Q: What does r2SCAN give for Ag substituting for W in amorphous Ni55W45 (mean value over the sites sampled) (remark: not checked against measurements; a learned potential made the glass; only 1 site gave a value; sites were chosen for an easy hop of the host's atom)?
A: The energy gained on bringing a W vacancy from far away to a neighbouring site is 0.36 eV and the barrier to jump into a neighbouring W vacancy is 0.30 eV.

Q: What does r2SCAN give for P substituting for W in amorphous Ru46W28N26 (mean value over the sites sampled) (remark: not checked against measurements; a learned potential made the glass; some hops differ from the host atom's; only 1 site gave a value; sites were chosen for an easy hop of the host's atom)?
A: The energy gained on bringing a W vacancy from far away to a neighbouring site is 1.11 eV and the vacancy-hop activation energy relative to W self-diffusion (migration barrier difference minus binding energy) is 0.25 eV.

Task: estimate the r2SCAN result for Hf on W's site in amorphous W2C (mean over sites) (remark: not checked against measurements; a learned potential made the glass; sites were chosen for an easy hop of the host's atom).
Answer: energy gained on bringing a W vacancy from far away to a neighbouring site 0.18 eV, barrier to jump into a neighbouring W vacancy 0.43 eV and vacancy-hop activation energy relative to W self-diffusion (migration barrier difference minus binding energy) -0.75 eV

Q: What does RPBE on r²SCAN geometries give for Be substituting for W in amorphous W39Si23N38 (mean value over the sites sampled) (remark: not checked against measurements; a learned potential made the glass; some hops differ from the host atom's; only 2 sites gave a value; sites were chosen for an easy hop of the host's atom)?
A: The energy gained on bringing a W vacancy from far away to a neighbouring site is 0.00 eV and the vacancy-hop activation energy relative to W self-diffusion (migration barrier difference minus binding energy) is -1.16 eV.

Q: What does RPBE on r²SCAN geometries give for Au on W's site in amorphous Ru46W28N26 (mean over sites) (remark: not checked against measurements; a learned potential made the glass; only 1 site gave a value; sites were chosen for an easy hop of the host's atom)?
A: The energy gained on bringing a W vacancy from far away to a neighbouring site is -0.74 eV and the vacancy-hop activation energy relative to W self-diffusion (migration barrier difference minus binding energy) is 0.79 eV.